Simulation summary

formula  system  functional  remark  mean ICOHP of the intact back bonds to N, O before the modification (surface Si bonded to 1 Cl of the added atoms) [eV]  mean ICOHP of the intact back bonds to N, O after the modification (surface Si bonded to 1 Cl of the added atoms) [eV]
amorphous Si2N2O slab with 1.7 NH2, 3.4 OH and 3.4 NH per square nanometre, after adsorbing 5.1 HCl per square nanometre  simulation cell with a 1.18 nm² cross-section parallel to the surface  r²SCAN+rVV10  a rebuilt layer, which a real surface needn't reach; from a provisional projection; one patch of a glass that a learned potential made; the starting surface has a lower form  -8.65  -8.55